{"compound": "zirconium dioxide (ZrO₂)", "space_group": "Pca2₁", "system": "interstitial Co", "method": "r2SCAN with HSE06 band edges", "remark": "a lower state may be missing", "zero phonon line (electron capture at charge +2) [eV]": 2.91, "relaxation energy (electron capture at charge +2) [eV]": 1.13, "mean phonon energy (electron capture at charge +2) [meV]": 68, "lower bound on the Huang Rhys factor (electron capture at charge +2)": 16.7, "classical barrier to nonradiative capture (electron capture at charge +2) [eV]": 0.70, "emission width at 300 K (electron capture at charge +2) [eV]": 0.70}